formula; space group; system; functional; Q_Bader(Sn), lowest-energy state [e]; local magnetic moment on Sn in the most stable configuration [μB]; relaxation volume in the lowest-energy state [Å³]; shortest Sn-Pt distance in the lowest-energy state [angstrom]; shortest Sn-Al distance in the lowest-energy state [angstrom]
PtAl2; Fm-3m; Sn migration by the vacancy mechanism, on Al's site, paired with a vacancy of Al; r²SCAN; 0.58; 0; 2.6; 2.63; 2.98